Simulation summary

Zr2CN (space group P4/mmm, #123) by DFT-PBEsol -> near-Fermi-level density of states (DOS, window half-width ≈ 0.4 eV) 0.258 states/eV per atom
YScInN3 (space group I4mm, #107), silicon-on-nitrogen substitution (next to 4 In, 1 Sc and 1 Y), substitution level 1/15 by DFT-r2SCAN -> unit cell dimension a 3.339 Å, lattice constant c 14.88 Å, mean dopant-site bond length (CN = 6) 2.607 Å, ΔV_atom/V_atom 6.537 %